Simulation summary

Task: estimate the hybrid DFT (HSE06) result for a C vacancy near the interface of SiO2 on the polar faces of 4H-SiC (model 3) (3.2 Å inside 4H-SiC from interface 2, where its C face (000-1) meets SiO2, site bonded to 4 Si) (remark: one site in one model; includes a wider rearrangement of the stack; the carrier is trapped on other atoms nearby; involves a charge that breaks a bond of the interface's own; this method missed its lab check).
Answer: 0/-2 trap level above the valence band edge of 4H-SiC 2.73 eV, EC − E(0/-2) for 4H-SiC 0.40 eV, (0/-2) charge transition level above the a-SiO2 VBM 5.41 eV and thermodynamic transition level (0/-2), energy below the conduction band minimum of amorphous SiO2 2.06 eV